Simulation summary

compound; space group; case; functional; remark; result
GeSi7C8; P3m1, #156; +2% strain along [0001], no Poisson relaxation; rVV10; doubtful: the result may have an error that comes from the set-up or the analysis; effective mass of electrons 0.37 mₑ
Pd-Ni compound PdNi3; C2/m, #12; +2.4% strain along [001], no Poisson relaxation; GGA-PBE; -; "near-Fermi-level density of states (DOS, window half-width ≈ 0.2 eV) 1.709 states/eV per atom; spin polarization near the Fermi level -79.36 %; maximum site-projected spin moment 0.744 μB; E(ε) − E(0) 4.873 meV/atom; uniaxial stress σ (positive in tension) 5.454 GPa"
TiNbN2 (titanium niobium nitride); P3m1, #156; -; DFT-LDA; -; "cell length a 3.145 angstrom; length of lattice vector c 5.653 angstrom; theoretical density 5.787 g/cm3; average distance from each atom to its closest neighbor 1.945 angstrom"
MgSc2C2 (magnesium scandium carbide); P-6m2, #187; -; MACE-MPA-0 (machine-learned potential); -; lowest optical-branch frequency at the BZ center (negative for an imaginary mode) -39.50 1/cm